According to MS2, monoclinic ZnHgV2O7 [#5] (C2 chemical order, 33% hetero-pairs) (remark: doubtful: it includes the strain energy of another functional's geometry) has a relative energy vs. the C2 ordering with 100% heteroatomic pairs of 27.67 meV atom⁻¹.
According to rSCAN, triclinic AgAlSiTe2Se2 [#1] (remark: doubtful: it includes the strain energy of another functional's geometry) has a relative energy vs. the C2 ordering with 100% heteroatomic pairs of 10.48 meV atom⁻¹.
According to PBEsol, monoclinic LaYSi2O7 [#15] (C2 chemical order, 33% hetero-pairs) has a relative energy vs. the C2 ordering with 100% heteroatomic pairs of 20.26 meV atom⁻¹.
At the PBEsol level, monoclinic K2AlGaSe4 [#5] (C2 chemical order, 33% hetero-pairs) shows a relative energy vs. the C2 ordering with 100% heteroatomic pairs of -1.053 meV atom⁻¹.
At the PET-OMAD-S (machine-learned potential) level, In2AlGaS4 [C2] (C2 order with 33% unlike pairs) shows a relative energy vs. the C2 ordering with 100% heteroatomic pairs of -0.802 meV atom⁻¹.